Simulation summary

InAlN2 (space group Pmc21)
functional: r²SCAN
mean energy of the longitudinal polar phonons: 85 meV

BaSrMgAsP (space group Cmc21), holes
functional: HSE06+SOC
thermoelectric power (TEP) at 900 K with doping of 1e+18 per cubic centimetre: 668 μV K⁻¹
thermoelectric power (TEP) at 900 K with doping of 1e+19 per cubic centimetre: 471 μV K⁻¹
thermoelectric power (TEP) at 900 K with doping of 1e+20 per cubic centimetre: 282 μV K⁻¹
thermoelectric power (TEP) at 900 K with doping of 1e+21 per cubic centimetre: 122 μV K⁻¹